DFT results

Crystal & Case & Functional & Remark & Result \\
\hline
the aqueous cleavage of the Si-N bond of SiH-NH at a corner of the cage Si4(NH)6, whose other corners bear H (a cluster model of silicon nitride) by HF & 3 further explicit waters, etchant at 1 mol/L, associative path & ωB97M-V/SMD//B3LYP-D4 & this method missed its lab check; the change with temperature is unreliable; ωB97M-V's Si-N barriers are far below those from measured etch rates & Gibbs energy barrier at 80 °C (largest rise from the reactants or any minimum reached first) 28.0 kJ/mol; log10 of the Eyring rate per bond in s⁻¹ (80 °C, 1 mol/L of etchant) 8.7 \\
amorphous InGaZnO$_4$ quenched at 3 K/ps & Zn atom (neighbours O at 1.90, 1.95, 2.03 and 2.05 Å; nearest metal In at 2.97 Å; 2.39 Å from the defect) at interstitial H (charge +1; as a hydroxyl; nearest metals Zn at 2.4 Å, Zn at 2.4 Å, In at 2.5 Å, Ga at 2.6 Å and Ga at 2.9 Å) & r2SCAN & not checked against measurements; a learned potential made the glass; includes a lasting rearrangement of the glass; without the cell's charged background, about 0.2 eV higher per unit of positive charge; with the core hole its sign may differ & initial-state Zn 1s binding-energy shift (relative to its element's mean in the defect-free film) -0.11 eV; initial-state Zn 1s binding-energy shift (relative to the same atom without the defect) 0.18 eV \\
one F atom replacing one O atom in amorphous In-Ga oxide (In:Ga atomic ratio 2:1) & at an O site originally bonded to Ga at 1.81 Å, In at 2.14 Å, In at 2.28 Å & HISS & a learned potential made the glass; not checked against measurements; one site in one model & transition level below conduction band (+1/-1) -1.12 eV \\
Sc- and Ta-codoped o-ZrO$_2$ (Pca2₁), Sc at 3.12% and Ta at 3.12% of the cation sublattice & stress-free, one quasi-random Zr30ScTaO64 cell, single domain, axis 1 the long one and 3 along the polarization as counted from fluorite & r2SCAN+rVV10 & not checked against measurements & elastic constant C11 374 GPa; elastic constant C22 387 GPa; elastic constant C33 375 GPa; elastic constant C23 125 GPa; elastic constant C13 109 GPa; elastic constant C12 145 GPa \\